Computed values

Q: What does r2SCAN with semicore states give for an In atom (bonded to 6 O at 2.13 to 2.21 Å) in glassy InGaZnO₄ (quenched sample no. 6, free of defects) (remark: such values missed their lab check, which had only other elements; a learned potential made the glass)?
A: The ¹¹⁵In quadrupolar coupling constant C_Q is 92 MHz.

Q: What does B3LYP-D4/C-PCM give for the aqueous cleavage of the Si-Si bond of SiH(OH)-SiH2 in the ring SiH(OH)(SiH2)4 (a cluster model of amorphous silicon) by HF (associative pathway, 3 additional explicit waters, etchant concentration 1 mol/L) (remark: this method missed its lab check)?
A: The free energy rise between the two structures that determine the ωB97M-V barrier (25 °C) is 85.0 kJ/mol.

Task: estimate the DD-RSH-CAM result for a C-on-Te substitution in α-MoTe₂ (remark: a further charge may be stable).
Answer: highest stable charge state 0.00 e and lowest charge state that is stable -1 e

Q: What does r2SCAN + one-dimensional multiphonon theory with HSE06 coupling give for a pair made of an Y-on-Al substitution and an Al-site vacancy in w-AlN (net spin moment: 2 μB for charge +1, 3 μB for charge 0, metastable defect configuration for charge 0) (remark: the same atoms are lower as another defect; a lower electronic state was found; from an extrapolated curve; such values missed their lab check badly, and real capture can be far faster)?
A: The hole trapping cross-section at 300 K, direct multiphonon mechanism, trap charge 0 before capture is 7.7e-21 cm².